Simulation summary

formula, symmetry, functional, theoretical band-gap energy [eV], measured
Be2Zn2HgS5, P2_1, HSE, 3.4, -
Ti3HfPb4O12, I4mm, HSE, 3.3, -
Mn3ScN4, I4/mmm, r²SCAN, 0.0, -
Mo6K2Se3S3, P-6, HSE, 0.0, -
Ga2TlLi3O6, P-31m, HSE, 3.0, -
NiMoB, Pnma, r²SCAN, 0.0, -
Mn2O3, R-3, r2SCAN+U, 1.4, "Mn2O3 (ζ, perovskite, P-1): band gap 0.45 eV (direct)"
BiAs3O6, P-1, HSE, 4.2, -
BAs3N, P1, r²SCAN, 1.3, -
Rb3LaIrO6, C2, r²SCAN, 1.1, -
Rh2LaAs, Pnma, HSE, 0.0, -
TiAlBiSrO6, R3, HSE, 3.8, -
WMg3N4, I-43m, HSE, 2.5, -
BeAs2O6, C2/c, HSE, 5.2, -
TiHf23O24N16, Pmm2, r2SCANh, 3.6, -
Ca4SiS2, Cmcm, HSE, 0.3, -